DFT results

BeS$_3$Sr$_2$ in Pnma, #62 by HSE06 => calculated energy gap 3.26 eV
scandium aluminate perovskite in Pnma, #62 by HSE06 => calculated energy gap 6.62 eV
Cd$_2$I$_8$Zn$_3$ in P2$_1$/m, #11 by r2SCAN+rVV10 => calculated energy gap 2.71 eV
Ba$_2$Gd$_5$Sb$_3$Te$_4$ in R$\bar{3}$m, #166 by r2SCAN => calculated energy gap 0.00 eV
Ba6Sr3In2As6Te3 in Aem2 by HSE06 => calculated energy gap 1.36 eV
Al$_{15}$As$_{15}$S$_{16}$Si$_2$Zn$_{16}$ in R3m, #160 by r2SCANh => calculated energy gap 2.07 eV
K2S in Fm-3m by HSE06 => calculated energy gap 3.36 eV
Au$_5$Li$_3$ in Cmmm, #65 by r2SCAN => calculated energy gap 0.00 eV
boron nitride in P6$_3$mc, #186 by HSE06 => calculated energy gap 6.91 eV; vs experiment: BN (hexagonal, P63/mmc): band gap = 5.9 eV
W3TeSe5 in R3m by HSE06 => calculated energy gap 1.23 eV
YNiB4 in Pbam by r2SCAN => calculated energy gap 0.00 eV
2H-molybdenum diselenide by r2SCAN+rVV10 => calculated energy gap 1.06 eV; vs experiment: band gap = 1.1 eV (indirect)
Ca$_2$I$_4$LaP in P3m1, #156 by HSE06 => calculated energy gap 2.74 eV
H$_6$RuZn$_2$ in R$\bar{3}$, #148 by HSE06 => calculated energy gap 3.91 eV
Nb$_2$O$_7$Y$_2$ in I4$_1$md, #109 by HSE06 => calculated energy gap 0.98 eV
BeIn$_2$S$_4$Si in P2/c, #13 by HSE06 => calculated energy gap 2.21 eV